r2SCAN+rVV10 predicts that Pd2 Se3 in R3̄m has a shear modulus G of 28 GPa and a Young's modulus of 74 GPa.

r2SCANh gives Cu5 Li1 S42 Si6 Y18 in R3 a volume of 20.1 Å3/atom.

the study of adsorption in HSE06+D4 (starting from r2SCAN's structures) gives the (100) surface of rock-salt TiN in Fm-3m an energy change on hydrogen adsorption using the HSE06 hybrid functional with Grimme's D4 dispersion of 0.09 eV.

PBEsol gives Co1 Ge2 Nd2 in C2/m a shear modulus G of 44 GPa and a Young's modulus of 114 GPa.

RPBE gives a Fe7 Pt6(0001) slab in R3̄m a DFT-RPBE adsorption energy E_ads of H of -0.48 eV.

HSE06+D3 predicts that Cd3 Te4 Zn1 in P4̄3m has a calculated bandgap energy of 1.83 eV.

r²SCAN gives a Hf1 Ni6 Si4(011̄2) slab in R3̄m a r2SCAN molecular adsorption energy of NH₃ of -0.58 eV.

G0W0 from r2SCAN gives Ba3Zr2O7 in I4/mmm a calculated G0W0 band gap of 5.22 eV.

r²SCAN predicts that Cu2 Mg1 O4 in I4₁/amd has a formation energy per atom of -1.25 eV/atom.

r²SCAN gives aluminum phosphate (AlPO₄) in I4̄ a single-particle level of the hole polaron measured from the VBM of 2.28 eV and an energy gain upon hole self-trapping of 0.926 eV.

r²SCAN predicts that Ta3NbC4 in Cmmm has a magnetization M of 0.00 Bohr magnetons per atom.

r²SCAN gives an Al16 Hf6 Rh7(100) slab in Fm3̄m a surface formation energy of 2.08 J m-2.

r²SCAN predicts that La4 O9 Zn3 in C2/c has a bulk modulus of 68 GPa.

r2SCAN+rVV10 gives In1 Mg1 Zn2 in P4/mmm (no spin) a volume of 18.1 Å3/atom.

r²SCAN predicts that holmium pyrogermanate (Ho₂Ge₂O₇) in Fd3̄m has a formation energy per atom of -2.89 eV/atom.

r2SCAN+U gives a neutral V vacancy in RaV4O10 in P-1 a change in net spin moment caused by a single vacancy of -5 μB.